| Crystal | Symmetry | Method | Result |
|---|---|---|---|
| Mo6Mn6C | Fd-3m, cubic | DFT-r2SCAN | net magnetization 0.45 μB/atom |
| C8H4IO3Re | P212121, orthorhombic | r2SCAN+rVV10 | average partial charge on rhenium by Bader partitioning 1.30 e; average partial charge on hydrogen by Bader partitioning 0.14 e; average partial charge on carbon by Bader partitioning 0.20 e; average partial charge on oxygen by Bader partitioning -1.22 e; average partial charge on iodine by Bader partitioning 0.21 e |